orthorhombic MoNiSi [Imma] was studied in r2SCAN meta-GGA, where its K_0 equals 267 GPa.
Within r2SCAN meta-GGA, cubic FeGeRhSc [F-43m] (nonmagnetic calculation) is found to have a K_0 of 185 GPa.
Within DFT (PBE), orthorhombic B2ErIr2 [Fddd] is found to have a K_0 of 200 GPa.
MnFeO3(OH) [C2/m] was studied in r2SCAN+rVV10, where its K_0 equals 200 GPa.
LuSc3O6 [R3] was studied in r2SCAN meta-GGA, where its K_0 equals 181 GPa.
tetragonal ordered Zr0.2Ti0.8Be [P4/mmm] was studied in r2SCAN meta-GGA, where its K_0 equals 126 GPa.
Cu2HgS2 [P21/c] was studied in r2SCAN meta-GGA, where its K_0 equals 78 GPa.
tetragonal Au2Gd2Sn [P42/mnm] was studied in r2SCAN meta-GGA, where its K_0 equals 81 GPa.